Calculated properties

| compound | symmetry | system | functional | remark | surface energy per unit area [J/m2] |
|---|---|---|---|---|---|
| NbTiO4(100) surface | I-4m2, #119 | 7.9 Å film | PBE | - | 0.56 |
| PtCoO2 | R-3m | (11-20) surface, 7.0 Å film | LDA | doubtful: it includes the strain energy of another functional's geometry | 2.16 |